First-principles data

Within ωB97M-V//ωB97X-D3(BJ), the gas-phase dissociation Hf(NEtMe)2⁺ (rearranged) → Hf(NEtMe)⁺ + NEtMe (remark: not checked against measurements) is found to have a 0 K dissociation energy of 4.27 eV. Within ωB97M-V//ωB97X-D3(BJ), the gas-phase dissociation GaCl3(NMe3)⁺ (in loosely held pieces) → GaCl2(NMe3) + Cl⁺ (remark: not checked against measurements) is found to have a 0 K dissociation energy of 8.46 eV.